Calculations on a surface Ir atom (bonded to 9 Ir, and to Cl of the adsorbate; level with the adsorbate-free surface's top heavy atom; one of 3 alike) beside adsorbed atomic Cl on clean (111) surface of iridium (surface coverage 0.98 nm⁻²) with r²SCAN on r²SCAN+rVV10 geometries yield a Bader charge of Ir (ground state) of 0.04 e and a Bader charge of Ir (with the core hole, counting its charge) of -0.11 e.